When the P$_{O}$ defect in α-Al$_{2}$O$_{3}$ in R$\bar{3}$c (charge 0, spin 1/2, about C2 symmetry, nucleus: Al with 5 O at 1.79 to 2.14 Å and 1 P at 2.24 Å, 2.24 Å from the atom with the most spin, mean of 2 alike) is calculated with PBEsol on HSE06 geometries, the ²⁷Al quadrupolar coupling constant is -11.8 MHz and the atomic spin population (Voronoi partitioning) is 0.041 electrons.